In₂Te₄Zn (#111) was studied in r²SCAN and r²SCAN+rVV10 (remark: signs depend on the cell's orientation), where its electrons' part of the Pockels coefficient (r41) equals -5.15 pm/V and its electrons' part of the Pockels coefficient (r63) equals -5.21 pm/V. Ba₂MoO₅ (#107) was studied in r²SCAN (remark: signs depend on the cell's orientation), where its electrons' part of the Pockels coefficient (r33) equals -0.79 pm/V, its electrons' part of the Pockels coefficient (r51) equals -0.29 pm/V and its electrons' part of the Pockels coefficient (r13) equals -0.26 pm/V. AsGePZn (#24) was studied in r²SCAN (remark: signs depend on the cell's orientation), where its electrons' part of the Pockels coefficient (r63) equals -3.81 pm/V, its electrons' part of the Pockels coefficient (r41) equals -3.71 pm/V and its electrons' part of the Pockels coefficient (r52) equals -3.70 pm/V. BaBPO5 (P3221) was studied in r²SCAN (remark: signs depend on the cell's orientation), where its electrons' part of the Pockels coefficient (r11) equals -0.01 pm/V and its electrons' part of the Pockels coefficient (r41) equals 0.00 pm/V. Within r²SCAN, Li₂O₆SnTe (#34) (remark: signs depend on the cell's orientation) is found to have an electrons' part of the Pockels coefficient (r13) of 0.26 pm/V, an electrons' part of the Pockels coefficient (r51) of 0.23 pm/V, an electrons' part of the Pockels coefficient (r42) of -0.38 pm/V, an electrons' part of the Pockels coefficient (r23) of -0.38 pm/V and an electrons' part of the Pockels coefficient (r33) of 0.10 pm/V. α-O₂Pt (#186) was studied in r²SCAN and r²SCAN+rVV10 (remark: signs depend on the cell's orientation), where its electrons' part of the Pockels coefficient (r33) equals 0.95 pm/V, its electrons' part of the Pockels coefficient (r51) equals 0.59 pm/V and its electrons' part of the Pockels coefficient (r13) equals 0.22 pm/V. Al₂MgSe₄ (#82) was studied in r²SCAN and r²SCAN+rVV10 (remark: signs depend on the cell's orientation), where its electrons' part of the Pockels coefficient (r41) equals -1.48 pm/V, its electrons' part of the Pockels coefficient (r63) equals -1.52 pm/V, its electrons' part of the Pockels coefficient (r13) equals 0.35 pm/V and its electrons' part of the Pockels coefficient (r51) equals 0.34 pm/V. GaInS₃SeZn (#1) was studied in r²SCAN (remark: signs depend on the cell's orientation), where its electrons' part of the Pockels coefficient (r52) equals 2.49 pm/V, its electrons' part of the Pockels coefficient (r41) equals 2.48 pm/V, its electrons' part of the Pockels coefficient (r63) equals 2.50 pm/V, its electrons' part of the Pockels coefficient (r43) equals 0.26 pm/V, its electrons' part of the Pockels coefficient (r51) equals -0.47 pm/V and its electrons' part of the Pockels coefficient (r22) equals 0.22 pm/V. Within r²SCAN, CaGe₄O₉ (#5) (remark: signs depend on the cell's orientation) is found to have an electrons' part of the Pockels coefficient (r22) of -0.17 pm/V, an electrons' part of the Pockels coefficient (r61) of 0.06 pm/V, an electrons' part of the Pockels coefficient (r41) of 0.13 pm/V, an electrons' part of the Pockels coefficient (r32) of 0.12 pm/V, an electrons' part of the Pockels coefficient (r12) of 0.06 pm/V and an electrons' part of the Pockels coefficient (r63) of 0.14 pm/V. Within r²SCAN, Li₇O₆Ta (#146) (remark: signs depend on the cell's orientation) is found to have an electrons' part of the Pockels coefficient (r22) of 0.41 pm/V, an electrons' part of the Pockels coefficient (r33) of 0.04 pm/V, an electrons' part of the Pockels coefficient (r51) of -0.06 pm/V, an electrons' part of the Pockels coefficient (r11) of 0.05 pm/V, an electrons' part of the Pockels coefficient (r41) of 0.00 pm/V and an electrons' part of the Pockels coefficient (r13) of -0.07 pm/V. Within r²SCAN, CaO₂Zn (#33) (remark: signs depend on the cell's orientation) is found to have an electrons' part of the Pockels coefficient (r33) of 1.30 pm/V, an electrons' part of the Pockels coefficient (r13) of 0.19 pm/V, an electrons' part of the Pockels coefficient (r23) of 0.10 pm/V, an electrons' part of the Pockels coefficient (r51) of 0.20 pm/V and an electrons' part of the Pockels coefficient (r42) of 0.10 pm/V. Within r²SCAN and r²SCAN+rVV10, BaCaAuSb (F-43m) (remark: signs depend on the cell's orientation) is found to have an electrons' part of the Pockels coefficient (r41) of 1.44 pm/V.